DFT results

Task: estimate the r²SCAN result for a cadmium substitutional on titanium in RuTi (No. 221) (remark: not checked against measurements; may not be converged with the cell's size).
Answer: heat of solution of cadmium (references: bulk Cd and bulk Ti) 2.11 eV

Task: estimate the RPBE on rescaled r2SCAN geometries result for a carbon interstitial in tantalum heminitride (No. 162) (preferred site, C from CH4 with H2 evolution) (remark: not checked against measurements; the lowest interstitial has a host atom off its site, which may take a high barrier to reach; in the undisturbed crystal it would dissolve less, bind to vacancies more strongly and perhaps move faster).
Answer: heat of solution without zero-point correction 1.21 eV and solution energy E_sol with r²SCAN ZPE 0.69 eV